Computed values

crystal  method  remark  result
glassy In0.83W0.11Sn0.06O1.695  r²SCAN  a learned potential made the glass  εs 17.8
glassy Al0.56K0.26Si0.18O1.33  r2SCAN+rVV10  a learned potential made the glass  gravimetric density 2.458 g/cm³; tensile modulus 60.7 GPa; mean cation coordination number 4.83; average distance between bonded atoms 2.164 Å; ΔE_form -3.00 eV/atom
glassy B0.62Ba0.33Si0.05O1.36  r2SCAN with HSE06's shift  a learned potential made the glass  computed Tauc band gap 6.18 eV; n(633 nm) 1.627
glassy La0.53Si0.3Ta0.17O1.82  r²SCAN  a learned potential made the glass  εs 16.8